Calculated properties

At the r²SCAN level, CaMg₃Al₈ intermetallic (space group P3m1, No. 156) shows an energy of adsorption of OH (r²SCAN meta-GGA) of -1.46 eV, an Ead of Cl using r²SCAN of -1.84 eV and an E_ads(Cl) − E_ads(OH) (r²SCAN) of -0.379 eV.